Calculated properties

## tetragonal CaTiO3 (I4/mcm)
r²SCANh results
calculated band gap: 3.6 eV
experiment: CaTiO3 (orthorhombic, Pnma): band gap 3.6 eV

## chalcopyrite In0.5Ga0.5P
HSE06+D3 results
calculated band gap: 2.2 eV
experiment: In0.5Ga0.5P (alloy, F-43m): band gap 1.85 eV (direct)

## orthorhombic Cs2PdTe2 (Pmmn)
DD-r²SCANH with spin-orbit coupling results
calculated band gap: 1.5 eV

## tetragonal Ca3Ag8PdV16O48 (P4)
r²SCANh results
calculated band gap: 2.5 eV

## rhombohedral CdSnF6 (R-3)
TASK results
calculated band gap: 6.5 eV

## rhombohedral Sr3Ni2O6 (R-3c)
DFT (r2SCAN) results
calculated band gap: 1.2 eV

## tetragonal Li2PrAlO4 (I-42m)
hybrid DFT (HSE06) results
remark: 4f levels left out
calculated band gap: 6.2 eV

## BeO (Fm-3m)
hybrid DFT (HSE06) results
calculated band gap: 10.3 eV
experiment: BeO (P63mc): band gap 10.6 eV